Simulation summary

DFT (PBE) run on AuIn (Pm-3m) finished: density = 12.07 g/cm³, mean distance to the nearest neighbour = 3.031 Å, lattice constant a = 3.500 Å, shortest distance from Au to another atom = 3.031 Å
PET-OMat-S+D3(BJ) (machine-learned potential) run on Li3GaN2 (I41/amd) finished: lowest optical phonon at the zone centre (negative if imaginary) = -128.2 cm⁻¹
DFT (PBEsol) run on ordered K0.5Li0.5NbO3 (R32) finished: hole mass (harmonic mean over directions) = 1.965 m_e
PBE+D3(BJ) run on TaWSSe3 (P3m1), (0001)-plane biaxial strain: +0.75% finished: density of states within about 0.2 eV of the Fermi level = 0.436 states/eV per atom, energy relative to the unstrained cell = 1.395 meV/atom, mean in-plane stress, positive in tension = 1.714 GPa
DFT (PBEsol) run on Al2GaN2As (P3m1) finished: volume = 14 Å³/atom
r2SCAN+rVV10 run on NbZrGe2O8 (I-4m2) finished: energy of formation = -2.5 eV/atom
DFT-LDA run on zinc blende InP finished: shear modulus (Hill average) = 33.88 GPa, Young's modulus (Hill average) = 87.98 GPa, elastic constant C11 = 101.7 GPa, elastic constant C12 = 58.17 GPa, elastic constant C44 = 45.57 GPa; vs lab value: shear modulus 34 GPa, Young's modulus 93.8 GPa (zincblende, isotropic polycrystal average), C11 101.1 GPa (zincblende, 300 K), C12 57.6 GPa (cubic ZnS structure), C44 44.2 GPa (zinc-blende, single crystal, 298 K, average of three measurements, ultrasound velocity)
DFT (PBEsol) run on Si3C2Ge (Cmc21), at 8 GPa finished: lattice constant a = 2.986 Å, lattice constant b = 19.92 Å, lattice constant c = 5.004 Å, density = 4.036 g/cm³, mean distance to the nearest neighbour = 1.949 Å, shortest distance from C to its first shell of neighbours = 1.845 Å